Computed values

| Compound | Space group | Functional | Reflectance at 450 nm [%] | Reflectance at 550 nm [%] | Reflectance at 633 nm [%] | Reflectance at 650 nm [%] |
|---|---|---|---|---|---|---|
| NiZrMg14 | P-6m2 | DFT (r2SCAN) | 71 | 73 | 74 | 74 |
| BiPt4La | F-43m | DFT (r2SCAN) | 53 | 53 | 50 | 49 |